Simulation summary

## CdZnO2 [P4/mmm]
rev-vdW-DF2 results
D(E) averaged from about 0.2 eV below to about 0.2 eV above E$_{F}$: 0.082 states/eV per atom

## MnZn$_{3}$ [R$\bar{3}$m, #166]
PBEsol results
remark: not the ground state
D(E) averaged from about 0.2 eV below to about 0.2 eV above E$_{F}$: 0.656 states/eV per atom
Fermi velocity averaged over the Fermi surface: 4.104 10⁵ m/s
spin polarization around the Fermi energy: -17.81 %
highest spin magnetic moment among all atomic sites: 2.757 Bohr magnetons
expt.: MnZn3 (α): ordered moment = 2.5 μB (for Mn, neutron diffraction)

## BGaSb$_{2}$ [P3m1, #156]
PBEsol results
D(E) averaged from about 0.2 eV below to about 0.2 eV above E$_{F}$: 0.104 states/eV per atom

## Ge$_{2}$NbSi$_{2}$Ti$_{3}$ [Pmmm, #47], +2.25% uniaxial deformation along [010], cell otherwise fixed
PBEsol results
remark: doubtful: the k-mesh, or the interpolation on it, may be too coarse
D(E) averaged from about 0.2 eV below to about 0.2 eV above E$_{F}$: 0.626 states/eV per atom

## rock-salt hafnium mononitride [Fm$\bar{3}$m, #225]
MS2 results
D(E) averaged from about 0.2 eV below to about 0.2 eV above E$_{F}$: 0.299 states/eV per atom
Fermi velocity averaged over the Fermi surface: 11.05 10⁵ m/s

## CGe$_{3}$Si$_{2}$Sn$_{2}$ [Amm2, #38], +1.5% [010] uniaxial strain
PBEsol results
D(E) averaged from about 0.2 eV below to about 0.2 eV above E$_{F}$: 0.190 states/eV per atom
E$_{strained}$ − E$_{unstrained}$: 0.808 meV atom⁻¹
σ (uniaxial, tension positive): 0.964 GPa

## LaPt$_{5}$ [P6/mmm, #191], -1.6% [1$\bar{1}$00] uniaxial strain
LDA results
remark: doubtful
D(E) averaged from about 0.2 eV below to about 0.2 eV above E$_{F}$: 0.721 states/eV per atom

## N$_{2}$TiW [P$\bar{6}$m2, #187]
PBE results
D(E) averaged from about 0.2 eV below to about 0.2 eV above E$_{F}$: 0.220 states/eV per atom
Fermi velocity averaged over the Fermi surface: 2.392 10⁵ m/s

## ordered Ta$_{0.5}$Nb$_{0.5}$Mo [P2/m, #10]
PBEsol results
D(E) averaged from about 0.2 eV below to about 0.2 eV above E$_{F}$: 0.644 states/eV per atom
Fermi velocity averaged over the Fermi surface: 6.325 10⁵ m/s
intraband plasma frequency ω$_{p}$ (isotropic average): 7.840 eV
ρ$_{0λ}$ averaged over transport directions: 6.798 10⁻¹⁶ Ω m²

## D022 Ni$_{3}$Ta
WC results
D(E) averaged from about 0.2 eV below to about 0.2 eV above E$_{F}$: 0.371 states/eV per atom
Fermi velocity averaged over the Fermi surface: 4.418 10⁵ m/s

## BiO$_{3}$Rb [Pm$\bar{3}$m, #221]
PBEsol results
D(E) averaged from about 0.2 eV below to about 0.2 eV above E$_{F}$: 0.412 states/eV per atom
polycrystalline shear modulus in the Voigt-Reuss-Hill approximation: 72.53 GPa
VRH Young's modulus: 172.7 GPa
single-crystal elastic constant C11: 231.0 GPa
single-crystal elastic constant C12: 24.05 GPa
single-crystal elastic constant C44: 56.99 GPa

## GeSc2S2Te2 [R3m], at 1.5 GPa
LDA results
D(E) averaged from about 0.2 eV below to about 0.2 eV above E$_{F}$: 0.916 states/eV per atom

## rock-salt vanadium mononitride [Fm$\bar{3}$m, #225]
PBEsol results
D(E) averaged from about 0.2 eV below to about 0.2 eV above E$_{F}$: 0.825 states/eV per atom
Fermi velocity averaged over the Fermi surface: 4.421 10⁵ m/s

## Mn3Co3Ga2N2 [Pmmm]
PBEsol results
D(E) averaged from about 0.2 eV below to about 0.2 eV above E$_{F}$: 0.895 states/eV per atom
spin polarization around the Fermi energy: -5.74 %
highest spin magnetic moment among all atomic sites: 1.190 Bohr magnetons

## ordered NiS$_{0.5}$Se$_{0.5}$ [P$\bar{6}$m2, #187], at p = 3 GPa
PBE results
D(E) averaged from about 0.2 eV below to about 0.2 eV above E$_{F}$: 0.609 states/eV per atom
Fermi velocity averaged over the Fermi surface: 3.836 10⁵ m/s

## BiCd$_{2}$Cl [P$\bar{6}$m2, #187]
WC results
D(E) averaged from about 0.2 eV below to about 0.2 eV above E$_{F}$: 0.271 states/eV per atom
Fermi velocity averaged over the Fermi surface: 4.812 10⁵ m/s

## NiAs-type ferrous sulfide [P6$_{3}$/mmc, #194], fixed FeSe cell
PBE+D2 results
D(E) averaged from about 0.2 eV below to about 0.2 eV above E$_{F}$: 1.258 states/eV per atom
spin polarization around the Fermi energy: -43.89 %
highest spin magnetic moment among all atomic sites: 2.724 Bohr magnetons
expt.: unstrained FeS (NiAs type, P63/mmc): ordered moment = 4 μB (for Fe)

## GeNiPdSi [P4mm, #99]
LDA results
D(E) averaged from about 0.2 eV below to about 0.2 eV above E$_{F}$: 0.290 states/eV per atom
Fermi velocity averaged over the Fermi surface: 6.566 10⁵ m/s

## HfN$_{3}$TiV [P3m1, #156], (10$\bar{1}$0) biaxial strain, ε = -1.6%
WC results
D(E) averaged from about 0.2 eV below to about 0.2 eV above E$_{F}$: 0.492 states/eV per atom

## ZrAg5 [F-43m]
PBEsol results
D(E) averaged from about 0.2 eV below to about 0.2 eV above E$_{F}$: 0.649 states/eV per atom

## CuS$_{6}$Sr$_{2}$W [Fm$\bar{3}$m, #225]
RPBE results
D(E) averaged from about 0.2 eV below to about 0.2 eV above E$_{F}$: 0.521 states/eV per atom

## Mg2InSbO2 [I4/mmm], at 4 GPa
r²SCAN results
D(E) averaged from about 0.2 eV below to about 0.2 eV above E$_{F}$: 0.159 states/eV per atom

## CGeSn$_{2}$ [Pmm2, #25]
PBEsol results
D(E) averaged from about 0.2 eV below to about 0.2 eV above E$_{F}$: 0.310 states/eV per atom
Fermi velocity averaged over the Fermi surface: 7.242 10⁵ m/s

## CGe$_{4}$PbSi$_{4}$ [R3m, #160]
LAK results
D(E) averaged from about 0.2 eV below to about 0.2 eV above E$_{F}$: 0.127 states/eV per atom

## HfWC2 [R-3m]
AM05 results
D(E) averaged from about 0.2 eV below to about 0.2 eV above E$_{F}$: 0.274 states/eV per atom
Fermi velocity averaged over the Fermi surface: 6.254 10⁵ m/s

## AgIn [P4/mmm]
LDA results
D(E) averaged from about 0.2 eV below to about 0.2 eV above E$_{F}$: 0.335 states/eV per atom
Fermi velocity averaged over the Fermi surface: 11.69 10⁵ m/s

## CoNiRuSi$_{6}$ [P3m1, #156], (10$\bar{1}$0) biaxial strain, ε = +1.5%
PBE results
D(E) averaged from about 0.2 eV below to about 0.2 eV above E$_{F}$: 0.378 states/eV per atom

## MoO$_{6}$Re [P4/mmm, #123], (001) biaxial strain, ε = +2%
PBE results
D(E) averaged from about 0.2 eV below to about 0.2 eV above E$_{F}$: 0.167 states/eV per atom
E$_{strained}$ − E$_{unstrained}$: 20.05 meV atom⁻¹
average in-plane stress (tensile positive): 11.04 GPa

## AlB$_{4}$Ti [Pmmm, #47], fixed ZrAlB$_{4}$ cell
RPBE results
D(E) averaged from about 0.2 eV below to about 0.2 eV above E$_{F}$: 0.187 states/eV per atom

## AlIr [P3m1, #156], (0001) biaxial strain, ε = -3%
PBEsol results
D(E) averaged from about 0.2 eV below to about 0.2 eV above E$_{F}$: 0.598 states/eV per atom

## O$_{6}$RuSr$_{2}$Zr [I4/m, #87]
PBE results
D(E) averaged from about 0.2 eV below to about 0.2 eV above E$_{F}$: 0.272 states/eV per atom
spin polarization around the Fermi energy: -99.11 %
highest spin magnetic moment among all atomic sites: 1.093 Bohr magnetons

## CoCu3 [Pmm2]
RPBE results
D(E) averaged from about 0.2 eV below to about 0.2 eV above E$_{F}$: 0.831 states/eV per atom
spin polarization around the Fermi energy: -56.21 %
highest spin magnetic moment among all atomic sites: 1.470 Bohr magnetons